DFT results

HISS+SOC predicts that Sn2CdBeAs4 (No. 82) has a computed direct band gap of 0.949 eV.
DD-PBE0 gives BaSrNBr (No. 166) a computed direct band gap of 2.859 eV.
HSEsol predicts that HgCdMgTe3 (No. 8) has a computed direct band gap of 1.380 eV.
HSE06 hybrid DFT predicts that SnCu2ZnTe3Se (No. 8) (remark: doubtful) has a computed direct band gap of 0.567 eV.